Computed values

cubic Mg2 N1 Sr6 (#225), (111) facet, top layer Mg, then 3 Sr
functional: r2SCAN
directionally averaged tensile surface stress: 0.0 N/m

tetragonal ordered BeTe0.75Se0.25 (#115), vanadium replacing Be, 2g (0, 0.5, 0.61)
functional: r2SCAN with HSE06 band edges
donor level (0/1+) above Ev: 0.67 eV
donor level (0/1+) below Ec: 1.96 eV
acceptor level (1−/0) above Ev: 2.42 eV
acceptor level (1−/0) below Ec: 0.21 eV

hexagonal Ni1 Sb3 Ti5 (#193), Rh as a dilute alloying solute
functional: r2SCAN
remark: it replaces Ni
dissolution enthalpy under solute-saturated conditions: 0.79 eV
ΔV: 4.5 Å³ per solute atom

rhombohedral F3 Se1 Sr3 (#148), V_{Sr}^{0} defect, Sr-rich limit
functional: r2SCAN
formation energy without structural relaxation: 3.33 eV
change in total magnetization: 2 Bohr magnetons

TeO2 (Fdd2), O vacancy
functional: DD-RSH-CAM
remark: further charges may be stable
double donor level (1+/2+) above Ev: 2.42 eV
double donor level (1+/2+) below Ec: 3.07 eV
donor level (0/1+) above Ev: 2.58 eV
donor level (0/1+) below Ec: 2.91 eV

triclinic In2 O16 Rb2 Te6 (#2), hole self-trapping
functional: r2SCAN
trapping energy E_trap: 0.61 eV
level position above the VBM: 1.64 eV
lattice deformation energy: 1.03 eV
activation energy for hopping: 0.28 eV

hexagonal Cd1 Se1 (#186), Cd_{i} defect
functional: DD-RSH-CAM
remark: further charges may be stable
double donor level (1+/2+) above Ev: 2.00 eV
double donor level (1+/2+) below Ec: 0.06 eV
donor level (0/1+) above Ev: 2.04 eV
donor level (0/1+) below Ec: 0.02 eV

LiRhIn2 (Fm-3m), (111) surface, ending in Li over In and, on the other side, ending in In over Rh
functional: r2SCAN
surface energy γ̄ (mean of top and bottom surfaces): 0.93 J/m^2
half the trace of the mean surface stress tensor (tensile positive): 1.7 N/m